Relaxed structures from a DFT study of a vacancy of Ti in SrTiO3 (I4/mcm)

They can include metastable forms and reference structures, such as a clean host or a free molecule. Learned potentials proposed many of the starting structures, and made any amorphous part.

A periodic cell (O78Sr26Ti25, charge -4), relaxed in HSE06:
129
Lattice="11.0356 -5.5178 0 8.2767 8.2767 3.913 -2.7588 2.759 11.7386" pbc="T T T"
Sr 11.046 -2.952 1.829
Sr 2.614 -0.045 1.843
Sr 8.285 -0.043 1.948
Sr 5.53 2.742 1.944
O 8.387 -2.714 1.969
O 5.348 0.044 1.987
O 10.925 0.043 1.971
O 2.888 2.804 1.985
O 6.96 -1.257 3.82
O 6.812 1.472 3.84
O 12.325 1.487 3.828
Ti 8.272 -2.815 3.915
O 12.487 -1.272 3.852
Ti 11.029 -0.056 3.858
Ti 5.494 -0.048 3.864
O 1.285 1.488 3.884
Ti 2.788 2.738 3.869
Ti 8.267 2.731 3.87
Ti 13.774 2.747 3.866
O 6.976 4.186 3.869
O 12.561 4.202 3.857
Ti 5.53 5.546 3.869
Ti 10.981 5.507 3.885
O 6.698 6.859 3.869
O 9.549 -4.21 4.039
O 4.243 -1.458 4.042
O 9.745 -1.438 3.99
O 4.027 1.304 4.027
O 9.554 1.288 4.013
O 15.051 1.261 4.008
O 4.178 4.011 4.048
O 9.77 4.008 4.03
O 15.26 4.063 4.016
O 9.694 6.695 4.013
Sr 11.039 -2.784 5.831
O 8.146 -2.701 5.807
Sr 2.757 -0.028 5.837
Sr 8.25 -0.037 5.828
Sr 13.801 -0.032 5.835
Sr 5.522 2.738 5.828
Sr 11.045 2.716 5.834
Sr 16.679 2.736 5.755
Sr 13.803 5.485 5.84
Sr 8.251 5.624 5.757
O 11.17 0.033 5.88
O 5.626 0.061 5.89
O 2.614 2.782 5.921
O 8.154 2.754 5.907
O 13.692 2.755 5.889
O 5.611 5.499 5.925
O 11.207 5.513 5.912
O 8.172 8.262 6.044
O 9.566 -1.223 7.7
O 9.569 4.266 7.75
O 15.076 4.261 7.737
Ti 8.291 -2.813 7.847
Ti 11.033 -0.056 7.788
Ti 5.507 -0.05 7.806
O 4.236 1.54 7.751
O 9.768 1.528 7.757
O 15.287 1.51 7.772
Ti 2.751 2.712 7.798
Ti 8.278 2.697 7.783
Ti 13.815 2.706 7.773
O 4.025 4.279 7.792
Ti 5.536 5.476 7.791
Ti 11.03 5.464 7.782
O 9.777 6.986 7.805
Ti 8.293 8.243 7.79
O 6.767 -1.436 7.876
O 12.536 1.308 7.895
O 1.26 4.067 7.938
O 6.788 4.054 7.941
O 12.33 4.057 7.926
O 1.496 1.31 7.966
O 7.018 1.309 7.954
O 6.982 6.796 7.986
O 8.38 -2.725 9.603
Sr 11.042 2.726 9.744
Sr 2.76 5.493 9.745
Sr 8.3 -0.165 9.84
Sr 2.749 -0.036 9.774
O 5.353 0.061 9.774
O 10.944 0.066 9.766
Sr 5.509 2.726 9.755
O 2.895 2.807 9.818
O 8.413 2.827 9.812
O 13.913 2.779 9.787
O 5.395 5.527 9.832
Sr 8.301 5.488 9.757
O 10.946 5.506 9.819
Sr 13.808 5.48 9.762
Sr 5.52 8.241 9.776
Sr -0.134 2.718 9.858
O 8.421 8.284 9.859
O 7.023 9.78 11.627
O 6.89 -1.146 11.651
Ti 5.531 -0.047 11.726
Ti 11.047 -0.049 11.698
O 1.318 1.499 11.663
O 6.796 1.563 11.659
O 12.331 1.573 11.654
Ti 2.751 2.721 11.703
Ti 8.276 2.712 11.696
Ti 13.799 2.716 11.704
O 1.532 4.314 11.665
O 7.018 4.302 11.689
O 12.552 4.298 11.691
Ti 5.521 5.481 11.713
Ti 11.061 5.466 11.715
O 6.803 7.034 11.695
O 12.305 7.057 11.655
Ti 8.275 8.228 11.713
O 9.87 -1.339 11.803
O 9.559 1.347 11.833
O 15.285 4.05 11.777
O 4.043 6.826 11.825
O 9.576 6.818 11.844
O 4.02 1.365 11.863
O 4.265 4.08 11.879
O 9.785 4.082 11.855
Sr 11.041 2.738 13.683
O 13.674 2.731 13.697
O 5.639 5.548 13.732
Sr 8.269 5.502 13.679
O 11.193 5.537 13.715
O 8.189 8.259 13.712
Sr 13.944 5.511 13.778
Sr 5.507 8.404 13.791

A periodic cell (O78Sr26Ti25, charge -2), relaxed in HSE06:
129
Lattice="11.0356 -5.5178 0 8.2767 8.2767 3.913 -2.7588 2.759 11.7386" pbc="T T T"
Ti 11.021 -5.488 0.046
Sr 11.041 -2.583 1.86
O 5.557 0.022 1.934
O 8.318 -2.837 1.983
Sr 2.717 -0.008 1.98
O 2.848 2.605 1.978
Sr 5.481 2.748 2.012
Sr 8.319 -0.1 2.059
O 10.959 0.074 2.118
O 4.092 -1.303 3.831
O 6.824 4.044 3.83
O 4.075 4.185 3.842
Ti 8.258 -2.759 3.943
O 6.855 -1.493 3.861
O 12.366 -1.504 3.858
Ti 5.478 -0.012 3.927
Ti 11.014 0.04 3.876
O 7.012 1.289 3.889
O 15.255 1.422 3.943
Ti 2.74 2.787 3.909
O 12.347 4.036 3.862
O 15.091 4.132 3.916
O 9.601 4.214 3.862
O 9.747 6.924 3.941
O 9.774 -4.084 3.964
O 9.59 -1.338 3.981
O 1.497 1.257 3.962
O 12.511 1.281 3.963
O 4.271 1.427 3.98
O 9.736 1.461 4.039
Ti 8.235 2.742 3.959
Ti 13.801 2.783 3.959
Ti 5.484 5.533 3.951
Ti 10.967 5.469 3.954
O 6.989 6.794 3.951
O 5.586 -0.107 5.827
O 8.271 2.845 5.8
O 5.495 5.446 5.83
O 11.083 5.447 5.837
O 8.277 -2.759 5.885
Sr 11.022 -2.714 5.854
Sr 2.762 0.019 5.863
Sr 8.259 -0.005 5.886
Sr 13.782 0.017 5.878
Sr 11.031 2.733 5.908
O 2.788 2.806 5.863
Sr 5.499 2.774 5.88
O 13.782 2.777 5.879
Sr 16.537 2.779 5.886
Sr 8.241 5.525 5.889
Sr 13.8 5.475 5.905
O 8.309 8.323 5.852
O 11.119 -0.072 5.953
O 4.076 1.24 7.742
O 1.25 1.506 7.75
O 6.82 1.463 7.708
O 9.601 6.786 7.748
O 6.826 6.977 7.721
Ti 5.481 -0.055 7.822
Ti 10.994 -0.014 7.823
O 9.586 1.259 7.781
O 15.099 1.267 7.773
O 15.289 4.035 7.846
O 9.789 4.05 7.81
O 12.543 4.223 7.848
O 6.982 4.253 7.783
Ti 8.231 -2.74 7.874
O 9.827 -1.537 7.854
O 7.101 -1.254 7.881
O 12.352 1.469 7.857
Ti 13.743 2.75 7.886
Ti 2.77 2.807 7.852
Ti 8.224 2.752 7.867
O 4.26 4.02 7.879
O 1.546 4.222 7.902
Ti 11.004 5.5 7.851
Ti 5.531 5.555 7.881
Ti 8.274 8.32 7.858
O 8.225 2.768 9.622
O 5.498 -0.003 9.743
Sr 5.546 2.599 9.652
Sr 8.312 5.48 9.74
O 11.068 5.588 9.732
O 8.328 -2.842 9.779
Sr 2.779 -0.033 9.821
O 11.072 0.003 9.793
O 2.811 2.61 9.752
O 13.87 2.719 9.784
Sr -0.015 2.78 9.809
Sr 2.733 5.548 9.765
Sr 13.773 5.494 9.78
O 5.585 5.647 9.761
O 8.291 8.171 9.755
Sr 5.506 8.35 9.75
Sr 8.275 0.131 9.893
Sr 10.815 2.765 9.905
O 6.846 -1.519 11.684
O 9.656 -1.375 11.707
Ti 11.045 0.018 11.745
O 6.894 1.164 11.739
O 5.591 3.821 11.681
O 12.302 3.997 11.673
O 1.503 4.053 11.658
O 4.188 4.201 11.653
O 15.059 4.29 11.732
O 9.59 4.426 11.686
O 7.18 6.61 11.747
O 12.643 6.759 11.715
O 6.792 9.451 11.698
Ti 5.556 0.056 11.767
O 1.449 1.291 11.759
O 9.908 1.347 11.82
O 12.623 1.252 11.771
O 4.179 1.38 11.781
Ti 2.685 2.629 11.767
Ti 13.713 2.806 11.787
Ti 10.941 5.535 11.762
Ti 5.569 5.771 11.802
O 4.334 7.083 11.785
O 9.891 7.114 11.756
Ti 8.324 8.349 11.773
Sr 10.875 2.807 13.645
O 13.803 2.826 13.673
O 5.615 5.517 13.661
O 11.075 5.484 13.689
Sr 13.766 5.531 13.737
O 8.306 8.306 13.663
Sr 8.319 5.461 13.752
Sr 5.49 8.353 13.788

A periodic cell (O78Sr26Ti25), relaxed in HSE06:
129
Lattice="11.0356 -5.5178 0 8.2767 8.2767 3.913 -2.7588 2.759 11.7386" pbc="T T T"
Sr 2.585 -0.01 1.84
O 8.378 -2.786 1.855
O 5.623 -0.05 1.921
O 11.122 -0.058 1.918
Sr 11.051 -2.739 2.01
Sr 8.255 0.058 2.021
Sr 5.503 2.776 1.984
O 2.809 2.9 1.966
O 9.729 -4.151 3.769
O 1.418 1.344 3.77
O 4.191 1.4 3.793
O 9.71 1.373 3.837
O 9.912 6.84 3.776
Ti 8.262 -2.75 3.948
O 4.171 -1.351 3.9
O 6.949 -1.389 3.912
O 9.704 -1.363 3.86
Ti 5.453 0.021 3.925
O 6.946 1.415 3.874
O 12.496 1.362 3.865
O 15.264 1.379 3.855
Ti 2.695 2.71 3.932
O 9.743 4.101 3.925
O 12.565 4.114 3.934
O 15.373 4.1 3.875
O 4.198 4.156 3.945
O 6.986 4.216 3.946
O 12.45 -1.409 3.972
Ti 11.008 0.001 3.957
Ti 8.261 2.791 3.955
Ti 13.785 2.755 3.954
Ti 5.428 5.479 4.002
Ti 11.034 5.521 3.953
O 7.085 6.971 4.048
O 18.466 2.714 4.604
O 8.277 8.043 5.73
O 8.43 -2.826 5.761
O 5.484 0.094 5.823
O 11.048 0.052 5.828
O 2.821 2.642 5.832
O 8.344 2.723 5.843
O 13.874 2.714 5.842
Sr 11.028 -2.737 5.929
Sr 2.764 -0.004 5.894
Sr 8.268 0.028 5.858
Sr 13.758 -0.008 5.912
Sr 5.49 2.73 5.918
Sr 11.029 2.763 5.896
Sr 8.275 5.477 5.906
O 11.101 5.533 5.865
Sr 13.75 5.53 5.925
O 5.526 5.561 5.877
Sr 16.407 2.735 6.01
O 6.978 -1.303 7.58
O 1.473 4.179 7.728
O 9.763 -1.4 7.777
O 1.379 1.425 7.843
O 6.906 1.426 7.81
O 9.672 1.351 7.848
O 12.426 1.42 7.778
O 4.217 4.088 7.779
O 9.726 4.126 7.797
O 15.226 4.131 7.789
O 6.97 4.163 7.771
O 12.479 4.162 7.775
Ti 10.992 5.53 7.845
O 9.651 6.895 7.781
Ti 8.221 -2.734 7.866
Ti 5.517 -0.034 7.858
Ti 11.017 0.005 7.87
O 4.163 1.318 7.939
O 15.179 1.34 7.872
Ti 8.241 2.749 7.87
Ti 2.703 2.751 7.895
Ti 13.743 2.77 7.887
Ti 5.472 5.501 7.885
O 6.893 6.917 7.889
Ti 8.19 8.265 7.942
O 8.164 -2.623 9.608
O 11.142 -0.003 9.746
O 11.097 5.502 9.74
O 8.298 8.366 9.746
O 5.746 -0.173 9.788
Sr 2.723 -0.014 9.774
Sr 8.333 -0.028 9.772
O 2.775 2.845 9.766
Sr 5.505 2.819 9.759
O 8.285 2.793 9.754
Sr 11.037 2.795 9.789
O 13.793 2.777 9.751
O 5.559 5.438 9.769
Sr 2.745 5.539 9.819
Sr 8.255 5.488 9.811
Sr 13.776 5.528 9.79
Sr 5.478 8.297 9.843
Sr -0.184 2.821 9.889
O 4.283 1.448 11.62
O 15.152 4.208 11.622
O 9.792 6.974 11.634
Ti 5.432 0.124 11.738
O 7.12 1.141 11.699
O 1.556 1.315 11.704
O 9.853 1.575 11.659
O 9.6 4.248 11.72
O 7.045 6.798 11.663
O 12.531 6.852 11.713
O 4.29 6.978 11.688
O 9.659 -1.11 11.767
Ti 10.965 0.051 11.794
O 12.625 1.342 11.756
Ti 8.26 2.741 11.778
Ti 2.669 2.811 11.782
Ti 13.779 2.774 11.803
O 6.851 3.988 11.77
O 1.341 4.074 11.796
O 12.397 4.08 11.761
O 4.106 4.227 11.754
Ti 5.475 5.548 11.799
Ti 10.987 5.528 11.771
Ti 8.24 8.262 11.826
O 6.895 9.582 11.81
Sr 11.013 2.775 13.718
O 13.948 2.82 13.716
Sr 8.258 5.501 13.729
Sr 13.775 5.478 13.685
O 5.563 5.565 13.675
O 11.069 5.556 13.652
O 8.397 8.135 13.652
Sr 5.533 8.453 13.843

A periodic cell (O78Sr26Ti25, net moment 2 μB), relaxed in HSE06:
129
Lattice="11.0356 -5.5178 0 8.2767 8.2767 3.913 -2.7588 2.759 11.7386" pbc="T T T"
O 2.811 2.744 1.766
Sr 11.067 -2.764 1.925
Sr 8.24 -0.005 1.917
Sr 5.459 2.729 1.892
O 8.393 -2.858 1.984
O 11.088 -0.158 2.036
O 5.486 -0.048 1.976
Sr 2.77 0.214 2.053
Ti 8.31 -2.75 3.889
O 13.301 -1.574 3.896
O 6.977 -1.481 3.878
Ti 5.541 0.063 3.889
Ti 10.946 0.13 3.935
O 12.531 1.14 3.898
O 7.051 1.214 3.924
O 1.216 1.332 3.893
Ti 8.162 2.83 3.889
Ti 13.765 2.773 3.885
O 6.613 3.911 3.894
O 12.295 3.934 3.898
O 3.475 3.956 3.936
Ti 5.604 5.624 3.893
Ti 11.018 5.571 3.908
O 6.976 6.72 3.875
O 9.566 -4.277 4.014
O 9.812 -1.513 3.972
O 4.141 -1.423 3.962
O 4.336 1.346 3.989
O 15.213 1.3 3.994
O 9.74 1.413 3.99
O 15.092 4.095 3.993
O 9.469 4.186 3.98
O 9.737 6.924 4.019
Sr 2.755 0.222 5.732
O 11.203 -0.18 5.816
O 5.424 5.331 5.843
O 8.19 -2.835 5.903
Sr 11.06 -2.794 5.898
O 5.608 -0.104 5.916
Sr 8.241 -0.014 5.901
Sr 5.458 2.718 5.919
O 8.173 2.739 5.889
O 13.712 2.698 5.909
Sr 11.016 2.818 5.916
Sr 16.54 2.804 5.889
O 11.075 5.406 5.913
Sr 13.803 5.546 5.869
Sr 8.329 5.559 5.913
O 8.177 8.232 5.858
Sr 13.766 0.108 6.037
O 2.69 2.763 6.069
O 9.624 1.303 7.708
Ti 8.276 -2.742 7.805
O 9.667 -1.483 7.756
Ti 5.503 0.018 7.801
O 4.12 1.271 7.807
O 15.157 1.309 7.822
Ti 2.743 2.8 7.821
Ti 8.259 2.788 7.779
Ti 13.791 2.82 7.809
O 9.635 4.075 7.829
O 15.155 4.086 7.774
Ti 5.513 5.515 7.803
Ti 11.05 5.589 7.798
O 6.862 6.765 7.798
O 9.661 6.852 7.783
Ti 8.272 8.339 7.792
O 6.929 -1.43 7.923
Ti 11.03 0.008 7.872
O 1.308 1.342 7.909
O 6.868 1.323 7.889
O 12.379 1.35 7.878
O 6.875 4.069 7.873
O 12.413 4.099 7.919
O 1.388 4.125 7.996
O 4.15 4.069 7.95
O 10.89 -0.046 9.708
Sr 11.02 2.775 9.748
O 8.362 -2.854 9.806
O 5.444 -0.06 9.823
Sr 2.751 0.002 9.766
Sr 8.266 0.019 9.756
O 8.282 2.722 9.804
O 13.891 2.744 9.806
Sr -0.006 2.766 9.773
Sr 5.506 2.753 9.781
Sr 2.775 5.525 9.777
O 5.513 5.489 9.829
Sr 8.271 5.526 9.751
O 10.961 5.488 9.808
Sr 13.805 5.539 9.76
O 8.303 8.163 9.819
Sr 5.515 8.266 9.763
O 2.824 2.592 9.874
O 12.472 1.293 11.585
Ti 8.318 -2.687 11.714
O 6.823 -1.54 11.682
O 9.564 -1.358 11.747
Ti 5.523 0.018 11.719
O 6.953 1.245 11.728
O 9.695 1.419 11.699
Ti 2.74 2.767 11.709
Ti 8.28 2.771 11.697
Ti 13.787 2.78 11.692
O 1.325 4.011 11.652
O 12.366 4.04 11.704
Ti 5.51 5.533 11.719
Ti 11.027 5.587 11.673
O 12.451 6.79 11.744
Ti 8.283 8.292 11.703
O 6.851 9.538 11.704
Ti 11.045 0.065 11.751
O 1.443 1.208 11.766
O 6.837 4.01 11.798
O 4.084 4.118 11.78
O 9.581 4.143 11.79
O 6.93 6.779 11.779
O 4.173 6.873 11.809
O 9.687 6.881 11.836
O 4.211 1.339 11.854
O 15.113 4.095 11.864
Sr 11.004 2.878 13.526
Sr 5.565 8.281 13.622
O 11.082 5.449 13.731
O 5.521 5.47 13.748
Sr 8.255 5.559 13.653
Sr 13.778 5.558 13.651
O 13.609 2.603 13.765
O 8.199 8.226 13.753

A periodic cell (O78Sr26Ti25, charge -1, net moment 1 μB), relaxed in HSE06:
129
Lattice="11.0356 -5.5178 0 8.2767 8.2767 3.913 -2.7588 2.759 11.7386" pbc="T T T"
Sr 2.593 -0.016 1.824
O 8.367 -2.795 1.866
O 5.623 -0.081 1.912
O 11.125 -0.074 1.947
Sr 11.057 -2.724 1.993
Sr 8.281 0.043 1.996
Sr 5.516 2.773 1.969
O 2.821 2.9 1.965
O 9.749 -4.15 3.753
O 1.437 1.322 3.753
O 4.208 1.403 3.787
O 9.726 1.378 3.838
O 9.934 6.848 3.754
Ti 8.281 -2.754 3.931
O 4.155 -1.358 3.911
O 6.938 -1.416 3.921
O 9.688 -1.363 3.876
Ti 5.484 0.022 3.899
Ti 11.037 0.004 3.908
O 12.513 1.329 3.883
O 6.957 1.379 3.867
O 15.285 1.381 3.865
Ti 2.706 2.699 3.912
Ti 8.284 2.783 3.927
Ti 13.809 2.765 3.905
O 9.73 4.107 3.927
O 15.348 4.098 3.903
O 6.974 4.187 3.948
Ti 11.051 5.522 3.934
O 12.439 -1.437 3.983
O 12.546 4.082 3.952
O 4.189 4.161 3.954
Ti 5.437 5.471 3.986
O 7.106 6.94 4.034
O 18.471 2.681 4.601
O 8.282 8.008 5.726
O 8.437 -2.854 5.758
Sr 8.299 0.019 5.835
O 11.048 0.049 5.841
O 5.478 0.083 5.835
O 2.825 2.62 5.828
O 8.335 2.699 5.847
Sr 11.038 -2.736 5.908
Sr 2.786 -0.008 5.87
Sr 13.763 -0.006 5.89
Sr 5.513 2.726 5.893
O 13.871 2.695 5.862
Sr 11.059 2.754 5.864
Sr 8.298 5.454 5.891
O 11.095 5.532 5.854
Sr 13.775 5.518 5.902
O 5.542 5.56 5.875
Sr 16.405 2.729 6.003
O 6.997 -1.308 7.571
O 1.491 4.185 7.719
O 9.782 -1.43 7.77
Ti 5.554 -0.011 7.807
Ti 11.029 -0.008 7.836
O 1.364 1.434 7.849
O 6.88 1.418 7.833
O 12.41 1.424 7.795
Ti 8.286 2.758 7.824
O 4.235 4.065 7.763
O 9.733 4.091 7.798
O 15.24 4.104 7.796
O 6.982 4.167 7.771
O 12.492 4.164 7.772
Ti 11.03 5.539 7.816
O 9.637 6.872 7.786
Ti 8.232 -2.743 7.858
O 4.14 1.294 7.939
O 9.654 1.32 7.858
O 15.17 1.315 7.873
Ti 2.717 2.738 7.877
Ti 13.757 2.761 7.854
Ti 5.486 5.486 7.87
O 6.882 6.925 7.9
Ti 8.2 8.255 7.933
O 8.172 -2.627 9.601
O 11.145 -0.024 9.749
Sr 5.535 2.805 9.732
O 8.309 8.37 9.739
O 5.743 -0.205 9.813
Sr 2.749 -0.025 9.751
Sr 8.327 -0.024 9.762
O 2.778 2.847 9.757
O 8.28 2.785 9.782
Sr 11.054 2.785 9.762
O 13.797 2.772 9.755
O 5.557 5.418 9.766
Sr 2.75 5.529 9.798
Sr 8.285 5.481 9.784
O 11.09 5.471 9.761
Sr 13.799 5.525 9.769
Sr 5.482 8.291 9.83
Sr -0.163 2.817 9.863
O 4.309 1.462 11.603
O 15.143 4.211 11.627
O 7.064 6.775 11.647
O 9.806 6.978 11.628
Ti 5.456 0.13 11.713
O 7.123 1.115 11.716
O 1.583 1.281 11.687
O 9.871 1.571 11.661
Ti 8.297 2.774 11.721
O 9.58 4.241 11.745
Ti 11.035 5.548 11.716
O 12.535 6.811 11.721
O 4.311 6.984 11.686
O 9.654 -1.111 11.78
Ti 10.971 0.039 11.771
O 12.647 1.313 11.752
Ti 2.684 2.803 11.764
Ti 13.787 2.76 11.776
O 1.331 4.044 11.797
O 6.836 3.973 11.783
O 12.385 4.046 11.771
O 4.092 4.234 11.76
Ti 5.489 5.536 11.78
Ti 8.252 8.252 11.814
O 6.886 9.554 11.812
O 8.404 8.11 13.643
Sr 11.021 2.784 13.691
O 13.951 2.802 13.718
Sr 8.283 5.494 13.701
O 11.069 5.542 13.682
Sr 13.781 5.481 13.663
O 5.567 5.562 13.671
Sr 5.542 8.44 13.829

A periodic cell (O78Sr26Ti25, charge -1, net moment 1 μB), relaxed in HSE06:
129
Lattice="11.0356 -5.5178 0 8.2767 8.2767 3.913 -2.7588 2.759 11.7386" pbc="T T T"
Sr 11.03 -2.646 1.875
O 5.496 -0.021 1.918
O 8.346 -2.837 1.954
Sr 8.238 -0.106 2.045
Sr 2.721 -0.029 1.994
O 2.893 2.6 1.958
Sr 5.486 2.735 2.017
O 10.764 -0.143 2.093
O 6.879 -1.487 3.831
O 12.418 -1.48 3.837
O 9.665 -1.299 3.846
O 7.01 1.295 3.826
O 12.477 1.263 3.771
O 12.362 4.041 3.849
O 6.854 4.056 3.807
O 4.12 4.157 3.847
O 9.778 -4.088 3.941
Ti 8.234 -2.803 3.912
O 4.108 -1.332 3.903
Ti 5.474 -0.021 3.939
O 1.496 1.27 3.919
O 15.234 1.388 3.927
Ti 2.729 2.767 3.934
Ti 13.826 2.79 3.944
O 9.617 4.201 3.911
Ti 5.49 5.511 3.948
O 6.985 6.805 3.91
O 9.738 6.909 3.925
Ti 11.047 0.069 4.027
O 4.269 1.403 3.978
O 9.769 1.464 4.038
Ti 8.234 2.739 3.955
Ti 19.294 2.767 3.959
O 15.104 4.106 3.954
Ti 10.972 5.47 3.961
O 8.326 -2.717 5.823
O 5.641 -0.076 5.814
O 13.731 2.709 5.844
O 2.772 2.785 5.845
O 8.227 2.8 5.79
O 5.532 5.461 5.816
O 11.13 5.49 5.828
O 8.298 8.3 5.833
Sr 11.032 -2.759 5.864
O 11.156 -0.07 5.884
Sr 2.76 -0.006 5.867
Sr 8.244 -0.012 5.891
Sr 13.825 -0.008 5.891
Sr 5.504 2.749 5.884
Sr 16.547 2.747 5.87
Sr 11.03 2.765 5.928
Sr 8.242 5.512 5.89
Sr 13.791 5.465 5.894
O 4.093 1.254 7.715
O 9.613 1.26 7.739
O 15.12 1.284 7.75
O 9.775 4.057 7.734
O 9.621 6.795 7.74
O 6.848 6.968 7.741
O 9.833 -1.521 7.808
Ti 5.48 -0.074 7.82
O 6.842 1.439 7.755
O 1.274 1.486 7.78
O 4.254 4.038 7.828
O 15.292 4.048 7.797
O 6.977 4.235 7.786
O 12.536 4.198 7.826
Ti 8.236 -2.758 7.866
O 7.09 -1.277 7.866
Ti 10.995 -0.036 7.893
O 12.365 1.44 7.852
Ti 8.235 2.736 7.862
Ti 13.727 2.708 7.879
Ti 2.773 2.785 7.861
O 1.536 4.212 7.88
Ti 5.534 5.528 7.885
Ti 11.002 5.485 7.858
Ti 8.267 8.294 7.859
O 8.287 2.79 9.614
O 8.355 -2.838 9.744
O 5.443 -0.055 9.722
O 2.857 2.637 9.731
Sr 5.557 2.579 9.657
O 11.002 5.505 9.733
O 5.556 5.623 9.749
O 8.322 8.195 9.741
Sr 5.507 8.332 9.739
Sr 2.779 -0.038 9.807
O 11.044 -0.003 9.761
O 13.885 2.719 9.756
Sr -0.019 2.757 9.814
Sr 2.752 5.517 9.772
Sr 8.323 5.451 9.752
Sr 13.763 5.481 9.763
Sr 8.276 0.107 9.887
Sr 10.821 2.751 9.928
O 6.881 1.156 11.645
O 1.522 4.065 11.614
O 12.621 6.768 11.628
O 6.863 -1.519 11.656
O 9.678 -1.394 11.705
O 1.433 1.301 11.677
O 12.617 1.26 11.731
O 5.61 3.817 11.681
O 12.319 4.002 11.661
O 4.203 4.187 11.693
O 15.091 4.278 11.685
O 7.173 6.618 11.696
O 9.873 7.085 11.745
O 6.813 9.465 11.661
Ti 5.563 0.045 11.756
Ti 11.039 -0.008 11.793
O 9.913 1.332 11.832
O 4.164 1.363 11.771
Ti 2.68 2.622 11.761
Ti 13.717 2.784 11.772
O 9.58 4.388 11.812
Ti 10.936 5.508 11.785
Ti 5.572 5.764 11.801
O 4.328 7.069 11.774
Ti 8.323 8.328 11.77
O 13.797 2.818 13.648
O 8.265 8.261 13.646
Sr 10.971 2.762 13.668
O 5.66 5.545 13.654
O 11.15 5.537 13.676
Sr 13.778 5.519 13.715
Sr 8.305 5.513 13.772
Sr 5.498 8.34 13.784

A periodic cell (O78Sr26Ti25, charge -2), relaxed in HSE06:
129
Lattice="11.0356 -5.5178 0 8.2767 8.2767 3.913 -2.7588 2.759 11.7386" pbc="T T T"
O 2.801 2.647 1.748
O 8.39 -2.858 1.987
O 5.512 -0.068 1.969
Sr 8.297 0.001 1.956
O 10.989 -0.031 1.961
Sr 2.799 0.156 2.045
Sr 5.401 2.742 1.959
Sr 11.247 -2.721 2.061
Ti 8.338 -2.754 3.894
O 6.926 -1.555 3.886
O 4.076 -1.387 3.948
O 12.519 -1.355 3.896
O 13.957 -1.158 3.908
Ti 5.554 0.047 3.896
Ti 11.065 0.103 3.933
O 1.332 1.157 3.911
O 7.083 1.171 3.927
O 12.48 1.308 3.898
Ti 8.209 2.787 3.904
Ti 13.8 2.81 3.885
O 6.619 3.889 3.912
O 12.305 3.994 3.91
Ti 5.598 5.63 3.903
Ti 11.045 5.572 3.903
O 7.028 6.656 3.894
O 9.677 -4.201 4.009
O 9.741 -1.445 3.972
O 4.391 1.348 3.969
O 9.755 1.438 3.952
O 15.32 1.463 3.966
O 9.465 4.202 3.957
O 15.054 4.197 3.993
O 9.782 6.962 4.004
Sr 2.791 0.155 5.749
Sr 11.245 -2.743 5.761
O 5.382 5.333 5.823
O 8.19 -2.856 5.9
O 5.596 -0.117 5.913
Sr 8.306 -0.015 5.873
O 11.075 -0.017 5.872
Sr 13.747 0.03 5.924
Sr 5.409 2.728 5.874
O 8.219 2.72 5.885
O 13.735 2.706 5.905
Sr 11.027 2.774 5.873
Sr 16.567 2.804 5.881
O 11.054 5.409 5.912
Sr 8.318 5.515 5.902
Sr 13.819 5.543 5.874
O 8.206 8.209 5.857
O 2.756 2.653 6.082
O 9.742 -1.561 7.748
Ti 8.317 -2.747 7.794
Ti 5.525 0.01 7.809
O 9.542 1.234 7.792
O 15.078 1.233 7.829
Ti 2.765 2.774 7.816
Ti 8.271 2.772 7.806
Ti 13.809 2.792 7.796
O 9.719 3.982 7.835
O 15.238 3.995 7.787
O 6.952 4.146 7.841
Ti 5.495 5.508 7.814
Ti 11.048 5.547 7.799
O 9.57 6.717 7.812
O 6.772 6.834 7.768
Ti 8.292 8.285 7.794
O 7.005 -1.38 7.907
Ti 11.04 0.021 7.861
O 4.076 1.185 7.854
O 1.247 1.39 7.901
O 6.805 1.386 7.869
O 12.312 1.414 7.897
O 4.221 3.988 7.944
O 12.488 4.15 7.9
O 1.452 4.174 7.916
O 10.919 -0.085 9.716
O 8.354 -2.863 9.803
O 5.494 -0.075 9.825
Sr 2.77 0.003 9.783
Sr 8.281 0.024 9.771
Sr 5.519 2.743 9.791
O 8.264 2.722 9.79
O 13.875 2.739 9.813
Sr 0.004 2.767 9.758
Sr 11.029 2.77 9.77
Sr 2.776 5.514 9.772
O 5.506 5.504 9.807
Sr 8.266 5.5 9.774
O 10.989 5.467 9.812
Sr 13.825 5.525 9.761
O 8.276 8.132 9.823
Sr 5.53 8.27 9.752
O 2.81 2.595 9.868
O 12.521 1.235 11.611
O 1.297 3.961 11.647
Ti 8.321 -2.687 11.721
O 6.772 -1.61 11.691
O 9.506 -1.317 11.724
Ti 5.564 0.024 11.74
O 7.02 1.194 11.738
O 9.744 1.464 11.717
Ti 2.757 2.779 11.717
Ti 8.282 2.785 11.739
Ti 13.785 2.78 11.701
O 6.772 3.971 11.731
O 12.321 3.985 11.722
Ti 5.513 5.535 11.74
Ti 11.042 5.573 11.689
O 12.517 6.723 11.741
Ti 8.28 8.294 11.699
O 6.789 9.462 11.72
Ti 11.06 0.049 11.753
O 1.479 1.197 11.779
O 4.285 1.4 11.827
O 4.032 4.177 11.765
O 9.532 4.199 11.769
O 6.982 6.718 11.79
O 4.226 6.927 11.8
O 9.756 6.933 11.813
O 15.06 4.137 11.859
Sr 10.993 2.811 13.639
Sr 5.56 8.268 13.641
O 5.515 5.458 13.73
Sr 8.272 5.543 13.702
O 11.082 5.481 13.729
Sr 13.8 5.549 13.656
O 8.217 8.228 13.749
O 13.619 2.598 13.78
